Formula  Symmetry  Functional  Result
Mg2Si  Fm-3m  a search for surface states (r2SCAN)  calculated extension of empty surface states into the gap from the conduction band edge 0.00 eV; calculated in-gap extent of occupied surface states above the bulk VBM 0.00 eV; calculated total in-gap energy width of surface states 0.00 eV
ZrGe₂O₆  P-31m  DD-r2SCANH with spin-orbit coupling  Eg^dir − Eg (DD-r2SCANH) 0.18 eV